First-principles data

clean (10-10) surface of AlN, surface Al atom (bonded to 3 N, and to O of the adsorbate; level with the adsorbate-free surface's top heavy atom; Al-N 1.78 to 1.91 Å, Al-adsorbate O 1.82 Å) beside intact adsorbed Mo(CO)6, adsorbed at a surface density of 1.08 × 10¹⁴ per cm² by r2SCAN on r2SCAN+rVV10 geometries (remark: a bond of the surface opens) => net Bader charge of the aluminum atom in the ground state 2.42 e, Bader charge on core-ionised Al, counting the hole's positive charge 2.75 e